| compound | case | theory | remark | ground-state QTAIM charge of Al [e] | Bader charge of Al with the core hole (hole charge included) [e] | CLS_max − CLS_min for Al 2p3/2 over like atoms (initial state) [eV] |
|---|---|---|---|---|---|---|
| AlN(0001), with three F for every four top Al atoms | surface Al atom (bonded to F and 3 N; 1.8 Å below the adsorbate-free surface's top heavy atom; Al-F 1.66 Å, Al-N 1.87 to 1.90 Å; one of 2 alike) beside intact adsorbed AlCl3, coverage 1.00 per nm² | r²SCAN on r²SCAN+rVV10 geometries | the slab has an unscreened polarization field; partly dissociated, with a bond stretched by over 18%; at best metastable, as a reacted form is lower; a bond of the surface opens | 2.43 | 2.80 | 0.19 |